DFT results

BaS$_2$ (C2/c, #15), sulfur-site arsenic, 6.25% As-doped by PBEsol → largest spin moment on one atom 0.575 μB
HfTiV$_2$O$_8$ (P1, #1) by HSE06 → largest spin moment on one atom 0.780 μB